layered lithium trititanate / Meep, on r2SCAN with the gap of HSE06 / efficiency of a flat lens's zone at 532 nm: 34.7 %
spinel CdSc<sub>2</sub>S<sub>4</sub> / Meep, on r2SCAN with the gap of HSE06 / efficiency of a flat lens's zone at 532 nm: 57.7 %
Sr<sub>3</sub>Ga<sub>3</sub>N<sub>5</sub> (#2) / Meep, on r2SCAN with the gap of HSE06 / efficiency of a flat lens's zone at 532 nm: 55.5 %
SrTiN<sub>2</sub> (#129) / Meep, on r2SCAN with the gap of HSE06 / efficiency of a flat lens's zone at 532 nm: 23.3 %
Ba2Zn7F18 (P-1) / Meep, on r2SCAN with the gap of HSE06 / efficiency of a flat lens's zone at 532 nm: 7.5 %
geikielite (magnesium titanium trioxide) / Meep, on r2SCAN with the gap of HSE06 / efficiency of a flat lens's zone at 532 nm: 31.3 %
Aurivillius-phase barium bismuth tantalate (#139) / Meep, on r2SCAN with the gap of HSE06 / efficiency of a flat lens's zone at 532 nm: 48 %
indium tellurate (In<sub>2</sub>TeO<sub>6</sub>) (#150) / Meep, on r2SCAN with the gap of HSE06 / efficiency of a flat lens's zone at 532 nm: 24.6 %
Ba<sub>8</sub>Ti<sub>3</sub>Nb<sub>4</sub>O<sub>24</sub> (#156) / Meep, on r2SCAN with the gap of HSE06 / efficiency of a flat lens's zone at 532 nm: 39.9 %
zincospiroffite (Zn<sub>2</sub>Te<sub>3</sub>O<sub>8</sub>) / Meep, on r2SCAN with the gap of HSE06 / efficiency of a flat lens's zone at 532 nm: 29.7 %
BaBi2O6 (P-31m) / Meep, on r2SCAN with the gap of HSE06 / efficiency of a flat lens's zone at 532 nm: 28.8 %
Li<sub>2</sub>Ti<sub>7</sub>Nb<sub>6</sub>O<sub>30</sub> (#143) / Meep, on r2SCAN with the gap of HSE06 / efficiency of a flat lens's zone at 532 nm: 49.1 %